Computed values

Formula & Space group & Case & Functional & Theoretical band gap [eV] \\
\hline
CaZnGe & P63/mmc & (11-20) surface, 8.5 Å film & hybrid DFT (HSE06) & 0.59 \\
Ga₂S₂Te & R-3m, #166 & - & r2SCAN+D4 & 0.00 \\